First-principles data

compound; system; theory; remark; result
gas-phase reaction Si(OMe)3(OCH2CF3) → Si(OMe)3 + OCH2CF3; -; r2SCAN-D4//PBE0-D3(BJ); not checked against measurements; bond dissociation enthalpy at 298 K 491.5 kJ/mol
gas-phase reaction TiMe3 → TiMe2 + Me; -; ωB97M(2)//PBE0-D3(BJ); -; bond dissociation enthalpy at 298 K 271.3 kJ/mol
the gas-phase reaction AlMe2(CF3) → AlMe(CF3) + Me; -; r2SCAN-D4//PBE0-D3(BJ); not checked against measurements; bond dissociation enthalpy at 298 K 323.3 kJ/mol
gas-phase reaction AuMe3(py) → AuMe3 + pyridine; py: pyridine; r2SCAN-D4//PBE0-D3(BJ); this method missed its lab check; bond dissociation enthalpy at 298 K 124.5 kJ/mol
the gas-phase reaction GaFCl2 → GaCl2 + F; -; ωB97M(2)//PBE0-D3(BJ); not checked against measurements; bond dissociation enthalpy at 298 K 506.5 kJ/mol
the gas-phase reaction Ti(NHEt)(NMe2)3 → Ti(NMe2)3 + NHEt; -; PBE0-D3(BJ); not checked against measurements; "bond dissociation enthalpy at 298 K 337.2 kJ/mol; reaction entropy at 298 K and 1 bar 177 J/(mol K)"
gas-phase reaction NHCl2 → NHCl + Cl; -; PBE0-D3(BJ); not checked against measurements; "bond dissociation enthalpy at 298 K 193.9 kJ/mol; reaction entropy at 298 K and 1 bar 131 J/(mol K)"
the gas-phase reaction SiMe3(StBu) → SiMe3 + StBu; -; ωB97M-V//PBE0-D3(BJ); not checked against measurements; "bond dissociation enthalpy at 298 K 381.1 kJ/mol; Gibbs energy of reaction at 298 K and 1 bar 327 kJ/mol; Gibbs energy of reaction at 500 K and 1 bar 288 kJ/mol; Gibbs energy of reaction at 700 K and 1 bar 250 kJ/mol"
the gas-phase reaction HfCl3(OPh) → HfCl3 + OPh; -; PBE0-D3(BJ); not checked against measurements; "bond dissociation enthalpy at 298 K 425.7 kJ/mol; reaction entropy at 298 K and 1 bar 161 J/(mol K)"
gas-phase reaction BH2(SiH3) → BH2 + SiH3; -; CCSD(T)//PBE0-D3(BJ); not checked against measurements; bond dissociation enthalpy at 298 K 355.7 kJ/mol
gas-phase reaction Y(OSiMe3)3 → Y(OSiMe3)2 + OSiMe3; -; CCSD(T)//PBE0-D3(BJ); not checked against measurements; bond dissociation enthalpy at 298 K 545.5 kJ/mol
gas-phase reaction InMe2(NC4H8) → InMe2 + NC4H8; NC4H8: pyrrolidino; PBE0-D3(BJ); not checked against measurements; "bond dissociation enthalpy at 298 K 241.6 kJ/mol; reaction entropy at 298 K and 1 bar 179 J/(mol K)"